{"compound": "Cu on an interfacial Si site (coincidence interface, Si-terminated CoSi2(111) / N-terminated WC-type TaN(0001))", "system": "one solute atom per 0.86 nm², matched at 7:12 surface cells, rotated by 10.9°, TaN strained by -2.2% and -2.2%", "method": "r2SCAN meta-GGA", "remark": "not checked against measurements; an idealized interface, with no sites tried inside the TaN; a lower structure may exist; the clean interface may be only metastable", "E_seg at the most stable segregation site, relative to a substitutional site in bulk CoSi2 (negative if bound) [eV]": -1.02}
{"compound": "Si-site Sn at the coincidence heterointerface of CoSi2(111) (Si termination) with Ru(0001)", "system": "substituting on the most open Si site, one solute atom per 0.86 nm², matched at 7:13 surface cells, rotated by 5.2°, Ru strained by 2% and 2%", "method": "r2SCAN meta-GGA", "remark": "not checked against measurements; an idealized interface, with no sites tried inside the Ru", "segregation energy E_seg (zero: solute substituting in bulk CoSi2, negative: bound) [eV]": -0.48}
{"compound": "Ru substituting for Si at the coincidence interface of Si-terminated CoSi2(111) with two sheets of graphene", "system": "substituting for Si 4.6 Å from the interface plane, one solute atom per 1.10 nm², matched at 3:7 surface cells, rotated by 10.9°, graphene strained by 0.1% and 0.1%", "method": "r2SCAN+rVV10", "remark": "not checked against measurements; an idealized interface, with no sites tried inside the graphene", "segregation energy E_seg (zero: solute substituting in bulk CoSi2, negative: bound) [eV]": -0.25}